First-principles data

## SrCuCo2F8 (space group Cmmm), (010) surface, 10.8 Å film
r2SCAN+rVV10 results
surface energy: 0.51 J/m2